Compound & Case & Functional & Remark & ¹⁷O quadrupole coupling constant (C_Q) [MHz] & Quadrupole asymmetry parameter η \\
\hline
amorphous InGaZnO4 of low density (5.24 g/cm³) & O atom (of a hydroxyl; neighbours Zn at 1.97 Å (which has 4 O), Zn at 2.17 Å (4 O), In at 2.20 Å (5 O); H at 0.970 Å; 0.97 Å from the defect) at interstitial H (charge +1; as a hydroxyl; nearest metals Zn at 2.4 Å, In at 2.6 Å, Zn at 2.6 Å, Zn at 2.8 Å and In at 2.9 Å) & LAK on r²SCAN geometries & such values missed their lab check; a learned potential made the glass & -6.71 & 0.40 \\